First-principles data

Calculations on the 11 non-hydroxyl O atoms (those within 4 Å of the defect) at interstitial H (charge -1; as a hydroxyl; nearest metals Zn at 2.4 Å, Ga at 2.4 Å, Ga at 2.5 Å, In at 2.7 Å and Zn at 2.7 Å) in amorphous InGaZnO4 (cooled at 270 K/ps) with DFT-r2SCAN (remark: not checked against measurements; a learned potential made the glass; the structure isn't a minimum in HSE06; it may ionize in a larger cell; metals trap two of the electrons, and in HSE06 such forms are almost never as stable as charge +1; without the cell's charged background, about 0.2 eV higher per unit of positive charge) yield a mean O 1s ΔBE (initial state, same atoms, defective minus defect-free) of -0.02 eV.